Computed values

r2SCAN gives In substituting for B in RbBC4N4 (I41/a) (1 in 4) a substitution energy of 1.9 eV.
PBEsol gives Se incorporated on the O sublattice (4-fold site) in 6H-Ba4Ta2O9 (P63/m, #176) (1-in-18 replacement) a substitution energy of 2.6 eV.
BLYP gives V substituting for Hf in HfIrCuAl (F-43m) (1 in 8) (remark: doubtful: it includes the strain energy of another functional's geometry) a substitution energy of 0.9 eV.
HSE06 gives Mn incorporated on the Sn sublattice (next to 1 Ge and 3 Sn) in trigonal tin germanide Sn5Ge7 (P3, #143) (1-in-15 replacement) a substitution energy of 1.2 eV.
PBEsol predicts that Cu incorporated on the Au sublattice in tetragonal lanthanum gold germanide LaAu2Ge2 (I4/mmm, #139) (1-in-10 replacement) has a substitution energy of 0.2 eV.
HSE06 gives Zr incorporated on the Hf sublattice (next to 6 N) in tetragonal Hf2Nb2CN3 (P4/mmm, #123) (1-in-8 replacement) a substitution energy of -0.2 eV.
MACE-MPA-0 (machine-learned potential) gives As incorporated on the Bi sublattice in skippenite (Bi2Se2Te) (1-in-14 replacement) (remark: doubtful: it includes the strain energy of another functional's geometry) a substitution energy of 0.9 eV.
HSE06 gives Pd incorporated on the Si sublattice (site 2 of 4) in triclinic SiO2 (P1, #1) (1-in-8 replacement) a substitution energy of 11.0 eV.
r2SCAN predicts that In incorporated on the Ag sublattice (next to 7 Ag and 6 Cu) in orthorhombic intermetallic Ag5Cu3 (Pmm2, #25) (1-in-20 replacement) has a substitution energy of -0.3 eV.
HSE06+D3(BJ) gives Se incorporated on the S sublattice (site 3 of 4) in monoclinic hafnium zirconium tantalum sulfide HfZr2TaS8 (C2/m, #12) (1-in-16 replacement) a substitution energy of 0.6 eV.
PET-MAD-S 1.6+D3(BJ) (machine-learned potential) predicts that Zn incorporated on the Al sublattice in tetragonal copper thallium aluminum selenide Cu2TlAlSe4 (I-4, #82) (1-in-4 replacement) has a substitution energy of 0.7 eV.
LDA predicts that Cd incorporated on the Zn sublattice in hexagonal intermetallic Au3Zn (P-6m2, #187) (1-in-9 replacement) (remark: doubtful: it includes the strain energy of another functional's geometry) has a substitution energy of 0.3 eV.
HSE06 predicts that Sb incorporated on the Se sublattice in stannite Cu2CdGeSe4 (1-in-16 replacement) (remark: doubtful: it includes the strain energy of another functional's geometry) has a substitution energy of 1.8 eV.
rMS-RPBEl gives Zr incorporated on the La sublattice in tetragonal calcium lanthanum cobalt germanide CaLaCo4Ge4 (P4/mmm, #123) (1-in-4 replacement) (remark: doubtful: it includes the strain energy of another functional's geometry) a substitution energy of 0.6 eV.
r2SCAN gives Au incorporated on the Rh sublattice (site 1 of 3) in trigonal intermetallic Zr3MoRh2 (P-3m1, #164) (1-in-12 replacement) a substitution energy of 0.9 eV.
r²SCAN+rVV10 gives Te incorporated on the S sublattice (site 2 of 3) in orthorhombic Cu3AsS4 (Pmn21, #31) (1-in-16 replacement) a substitution energy of 1.1 eV.
PBEsol predicts that Hf incorporated on the Zr sublattice (site 2 of 2) in triclinic yttrium zirconium oxide Y4Zr3O12 (P-1, #2) (1-in-6 replacement) (remark: doubtful: two programs disagree under PBEsol) has a substitution energy of -0.1 eV.
HSE06+D3(BJ) gives Bi incorporated on the Te sublattice in monoclinic ordered HfS1.75Te0.25 (Pm, #6) (1-in-4 replacement) a substitution energy of 1.9 eV.
LDA predicts that Ga substituting for Si (site 1 of 9) in SnGe6Si9 (Pm) (1 in 18) has a substitution energy of 0.2 eV.
PBEsol predicts that Ti incorporated on the Sc sublattice in cubic intermetallic ScNi2 (Fd-3m, #227) (1-in-8 replacement) has a substitution energy of 0.6 eV.
PET-MAD-S 1.6 (machine-learned potential) gives Mo substituting for Sc in Sc2AsS (R-3m) (1 in 14) a substitution energy of 3.8 eV.
PBEsol gives Pd incorporated on the Cd sublattice in wurtzite-stannite Cu2CdSiS4 (1-in-4 replacement) a substitution energy of 1.4 eV.
PET-OMat-S (machine-learned potential) predicts that Cu incorporated on the Au sublattice in orthorhombic intermetallic Mg4La2PdAu (Amm2, #38) (1-in-4 replacement) has a substitution energy of 1.4 eV.
MACE-MPA-0 (machine-learned potential) gives Re incorporated on the Sr sublattice in cubic SrTiO3 (Pm-3m, #221) (1-in-8 replacement) (remark: doubtful: the cell's symmetry or starting geometry may have kept it from a lower structure) a substitution energy of 11.1 eV.